Simulation summary

[PBE] Ti₃BaO₆ in No. 123 (remark: doubtful): D(E) averaged from about 0.2 eV below to about 0.2 eV above E_F = 0.514 states/eV per atom, degree of spin polarisation around E_F = 72.45 %, largest on-site spin moment = 1.440 μB